DFT results

## stannite Cu2CdGeSe4 in I-42m, Mn substituting for Cd, 1 in 4
r2SCAN+rVV10 results
total magnetization of the cell: 4.999 Bohr magnetons
largest local magnetic moment (spin contribution): 4.408 Bohr magnetons

## CdNiC2O6 in R-3, neutral C vacancy, 40-atom cell
SOGGA results
total magnetization of the cell: 8.014 Bohr magnetons
largest local magnetic moment (spin contribution): 1.592 Bohr magnetons

## rhombohedral BaNi2As2O8 in R-3, #148, P incorporated on the As sublattice (PAs), 1-in-8 replacement
r2SCAN results
total magnetization of the cell: 16 Bohr magnetons
largest local magnetic moment (spin contribution): 1.691 Bohr magnetons

## CsLiCd3O4 in Cm, neutral Cd vacancy (site 3 of 3), 27-atom cell
SCAN results
total magnetization of the cell: 2 Bohr magnetons
largest local magnetic moment (spin contribution): 0.267 Bohr magnetons

## triclinic CuZn2WO6 in P1, #1, neutral O monovacancy (VO) (site 5 of 6), cell size N_atoms = 30
AM05 results
total magnetization of the cell: 1 Bohr magnetons
largest local magnetic moment (spin contribution): 0.440 Bohr magnetons

## 2H-tungsten diselenide, Mg incorporated on the W sublattice (MgW), 1-in-8 replacement
LDA results
remark: doubtful: the moment doesn't fit the electron count, so bands are partly filled on this k-mesh
total magnetization of the cell: 0.664 Bohr magnetons
largest local magnetic moment (spin contribution): 0.063 Bohr magnetons

## tetragonal RuAl2 in I4/mmm, #139, vanadium incorporated on the Al sublattice, 1-in-18 replacement
WC results
remark: doubtful: the moment doesn't fit the electron count, so bands are partly filled on this k-mesh
total magnetization of the cell: 2.296 Bohr magnetons
largest local magnetic moment (spin contribution): 1.332 Bohr magnetons

## SnGe4SiN8 in I-4, Al substituting for Ge, 1 in 8
HSE06 results
total magnetization of the cell: 1 Bohr magnetons

## Mg3Cd5Te8 in Pm, Bi substituting for Te (site 4 of 8), 1 in 16
PBEsol results
remark: doubtful: the moment doesn't fit the electron count, so bands are partly filled on this k-mesh
total magnetization of the cell: 0.527 Bohr magnetons
largest local magnetic moment (spin contribution): 0.138 Bohr magnetons

## tetragonal ordered Ga0.25Al0.75N in P-4m2, #115, Hg incorporated on the Al sublattice (HgAl) (site 2 of 2), 1-in-24 replacement
PBEsol results
total magnetization of the cell: 1 Bohr magnetons
largest local magnetic moment (spin contribution): 0.136 Bohr magnetons

## rhombohedral MgVI4 in R-3m, #166, Ba incorporated on the Mg sublattice (Ba_Mg), 1-in-4 replacement
r2SCAN+rVV10 results
total magnetization of the cell: 12 Bohr magnetons
largest local magnetic moment (spin contribution): 2.842 Bohr magnetons

## rhombohedral Rb2ScInCl6 in R-3, #148, neutral Rb monovacancy (VRb), cell size N_atoms = 30
r2SCAN+D3(BJ)-ATM results
total magnetization of the cell: 1 Bohr magnetons
largest local magnetic moment (spin contribution): 0.386 Bohr magnetons

## orthorhombic ordered Mg0.5Cd0.5Te in Pmn21, #31, neutral Mg monovacancy (VMg), cell size N_atoms = 32
r2SCAN results
remark: doubtful: the moment doesn't fit the electron count, so bands are partly filled on this k-mesh
total magnetization of the cell: 1.897 Bohr magnetons
largest local magnetic moment (spin contribution): 0.258 Bohr magnetons

## rhombohedral CsCrTe2 in R3m, #160, neutral interstitial F atom (F_i), cell size N_atoms = 28
PBEsol results
remark: doubtful: the moment doesn't fit the electron count, so bands are partly filled on this k-mesh
total magnetization of the cell: 20.45 Bohr magnetons
largest local magnetic moment (spin contribution): 3.152 Bohr magnetons

## Cd3PCl3 in Pm, Li substituting for Cd (site 2 of 3), 1 in 12
AM05 results
remark: doubtful
total magnetization of the cell: 0.333 Bohr magnetons
largest local magnetic moment (spin contribution): 0.100 Bohr magnetons

## monoclinic Rb2NaMnO4 in P21/m, #11, N incorporated on the O sublattice (NO) (site 1 of 3), 1-in-16 replacement
LDA results
total magnetization of the cell: 7 Bohr magnetons
largest local magnetic moment (spin contribution): 1.660 Bohr magnetons

## Cd5S2Se3 in Cm, Al substituting for Cd (site 4 of 5), 1 in 15
PBEsol results
remark: doubtful: the moment doesn't fit the electron count, so bands are partly filled on this k-mesh
total magnetization of the cell: 0.536 Bohr magnetons
largest local magnetic moment (spin contribution): 0.029 Bohr magnetons

## trigonal Ga6Se5S in P3m1, #156, neutral Ga monovacancy (VGa) (site 6 of 6), cell size N_atoms = 36
rVV10 results
remark: doubtful
total magnetization of the cell: 0.096 Bohr magnetons
largest local magnetic moment (spin contribution): 0.006 Bohr magnetons

## Ga5Al3P2As6 in Pm, neutral Al vacancy (site 1 of 3), 32-atom cell
PBEsol results
remark: doubtful: the moment doesn't fit the electron count, so bands are partly filled on this k-mesh
total magnetization of the cell: 0.578 Bohr magnetons
largest local magnetic moment (spin contribution): 0.153 Bohr magnetons

## cubic inverse perovskite Ca3GeO, C incorporated on the O sublattice (CO), 1-in-8 replacement
N12 results
remark: doubtful: the moment doesn't fit the electron count, so bands are partly filled on this k-mesh
total magnetization of the cell: 1.238 Bohr magnetons
largest local magnetic moment (spin contribution): 0.133 Bohr magnetons

## trigonal CsGeO6I in P312, #149, neutral interstitial F atom (F_i), cell size N_atoms = 27
r2SCAN+D3(BJ)-ATM results
total magnetization of the cell: 1 Bohr magnetons
largest local magnetic moment (spin contribution): 0.607 Bohr magnetons

## monoclinic ScSnF5 in C2/c, #15, neutral F monovacancy (VF) (next to 1 Sc and 1 Sn), cell size N_atoms = 28
PBEsol results
total magnetization of the cell: 1 Bohr magnetons
largest local magnetic moment (spin contribution): 0.123 Bohr magnetons

## CaMgVO4F in C2/c, Y substituting for Ca, 1 in 4
r2SCAN+D3(BJ) results
total magnetization of the cell: 1 Bohr magnetons
largest local magnetic moment (spin contribution): 0.737 Bohr magnetons

## orthorhombic ordered ZnS0.75Te0.25 in Amm2, #38, Bi incorporated on the Te sublattice (BiTe), 1-in-4 replacement
r2SCAN results
total magnetization of the cell: 0.927 Bohr magnetons
largest local magnetic moment (spin contribution): 0.198 Bohr magnetons

## orthorhombic SiSe2 in Ibam, Cd substituting for Si, 1 in 12
PBEsol results
remark: doubtful: the moment doesn't fit the electron count, so bands are partly filled on this k-mesh
total magnetization of the cell: 1.844 Bohr magnetons
largest local magnetic moment (spin contribution): 0.302 Bohr magnetons

## monoclinic WSi2O6 in C2/c, #15, Fe incorporated on the W sublattice (FeW), 1-in-4 replacement
PBEsol+U results
total magnetization of the cell: 4 Bohr magnetons
largest local magnetic moment (spin contribution): 4.045 Bohr magnetons

## monoclinic K2TaNbO6 in Cm, #8, Zr incorporated on the Nb sublattice (ZrNb), 1-in-4 replacement
N12 results
remark: doubtful: the moment doesn't fit the electron count, so bands are partly filled on this k-mesh
total magnetization of the cell: 0.729 Bohr magnetons
largest local magnetic moment (spin contribution): 0.044 Bohr magnetons

## rhombohedral YCd2SbO6 in R3, #146, neutral Cd monovacancy (VCd) (site 2 of 2), cell size N_atoms = 40
PBEsol results
total magnetization of the cell: 1.983 Bohr magnetons
largest local magnetic moment (spin contribution): 0.153 Bohr magnetons

## 2H-SnS2 in P-3m1, rhenium replacing tin, sublattice concentration 1/9
r2SCAN results
total magnetization of the cell: 3 Bohr magnetons
largest local magnetic moment (spin contribution): 2.201 Bohr magnetons

## monoclinic YSc4InN6 in Pm, #6, C incorporated on the N sublattice (CN) (next to 1 In, 3 Sc and 2 Y), 1-in-12 replacement
mBEEF results
remark: doubtful: the moment doesn't fit the electron count, so bands are partly filled on this k-mesh
total magnetization of the cell: 0.684 Bohr magnetons
largest local magnetic moment (spin contribution): 0.180 Bohr magnetons

## SrPbHf2O6 in Amm2, Nb substituting for Hf, 1 in 6
r2SCAN+rVV10 results
total magnetization of the cell: 1 Bohr magnetons
largest local magnetic moment (spin contribution): 0.453 Bohr magnetons

## monoclinic Rb3KAg2P2 in Pm, #6, neutral K monovacancy (VK), cell size N_atoms = 32
BEEF-vdW results
total magnetization of the cell: 1 Bohr magnetons
largest local magnetic moment (spin contribution): 0.070 Bohr magnetons